DFT results

Task: estimate the a mean-field microkinetic model on optB88-vdW//rev-vdW-DF2 (worse than guessing on published processes) result for thermal ALD of Rh on Rh(211) from Rh(acac)(CO)2, then H2 (doses: 10 Pa for 2 s then 100 Pa for 10 s, with 5 s purges, acac: acetylacetonate) (remark: this model missed its lab check; every site acts as a step edge in the model; the precursor already loosens a ligand as it lands; the model has no sink for the precursor's carbon, so any that stays limits growth; no sign that the precursor is stable; saturation is unsure, as dense layers rebuild the surface).
Answer: highest temperature of the ALD window (scanned from 50 to 400 °C) 400 °C